First-principles data

1. Hg₄MgSe₄Te in #119, +3.6% equibiaxial strain in (001), other strain components zero: r²SCAN average distance from each atom to its closest neighbor 2.737 angstrom, smallest first-neighbour distance of selenium 2.661 angstrom, maximum distance from Se to its first-shell neighbors 2.757 angstrom
2. GeC in #136, at the lattice parameters of SiC: r²SCAN average distance from each atom to its closest neighbor 1.851 angstrom, avg. NN distance at the Ge site (4 neighbors) 1.883 angstrom